DFT results

TiAl in P4/mmm, N atoms dispersed at random in the lattice interstices, 5.9 defects per 100 lattice sites by LDA on PBEsol geometries → density of states at the Fermi level 0.80 states/(eV atom)
NiSi in Pnma, random distribution of Co on the Ni sublattice, 24% of Ni sites, equivalent to 12.0 per 100 total lattice sites by r²SCAN on PBEsol geometries → density of states at the Fermi level 0.26 states/(eV atom)